crystal & case & theory & perpendicular kinetic energy E$_⊥$ of S at 8.74 fs [eV] & perpendicular kinetic energy E$_⊥$ of S at 18.4 fs [eV] & perpendicular kinetic energy E$_⊥$ of S at 27.53 fs [eV] & perpendicular kinetic energy E$_⊥$ of S at 40.1 fs [eV] & perpendicular kinetic energy E$_⊥$ of S at 54.72 fs [eV] & perpendicular kinetic energy E$_⊥$ of S at 75.26 fs [eV] \\
\hline
clean Cu(110) surface after addition of 8.4 S/nm² & recoil ejection of S from the surface, individual trajectory of sulfur recoiling perpendicularly outward from the very top of the slab, initial kinetic energy 6.292 eV, 4 S–Cu bonds to the surface, 0 K, 0.72 nm² cell & r²SCAN molecular dynamics & 5.68 & 4.46 & 3.37 & 2.41 & 1.57 & 0.88 \\